First-principles data

| Compound | Space group | System | Method | Result |
|---|---|---|---|---|
| wurtzite aluminium nitride | - | Si substitutional on Al next to a Zn substitutional on Al (Si(Al)–Zn(Al)), charge 0, C1 symmetry, atom: the defect's Si, with 4 N as neighbours | RPBE at r2SCAN's lattice | single-atom (Einstein) wavenumber (stiffest axis, with all other atoms held) 579 cm-1 |
| monoclinic hafnium(IV) oxide | P2₁/c | Na substitutional on Hf (Na(Hf)), charge -3, C1 symmetry, atom: the defect's Na, with 7 O as neighbours | PBEsol at r2SCAN's lattice | single-atom (Einstein) wavenumber (stiffest axis, with all other atoms held) 284 cm-1 |
| monoclinic zirconium(IV) oxide | - | O self-interstitial (Oᵢ), charge -2, C1 symmetry, atom: the defect's O, with 3 Zr and 4 O as neighbours | RPBE at r2SCAN's lattice | single-atom (Einstein) wavenumber (stiffest axis, with all other atoms held, 72-site cell, one k-point) 536 cm-1 |
| 4H-SiC | P63mc | F on C's site next to Si on C's site, 4H polytype, charge 0, C1 symmetry, atom: the defect's F, with 1 Si as neighbours | RPBE at r2SCAN's lattice | single-atom (Einstein) wavenumber (stiffest axis, with all other atoms held) 451 cm-1 |
| h-boron nitride | P6₃/mmc | Al substitutional on B next to a C substitutional on B (Al(B)–C(B)), at the measured lattice, charge +1, C1 symmetry, atom: the defect's C, with 3 N as neighbours | DFT (r2SCAN) | single-atom (Einstein) wavenumber (stiffest axis, with all other atoms held) 1258 cm-1; single-atom (Einstein) wavenumber (middle axis, with all other atoms held) 1165 cm-1; single-atom (Einstein) wavenumber (softest axis, with all other atoms held) 694 cm-1 |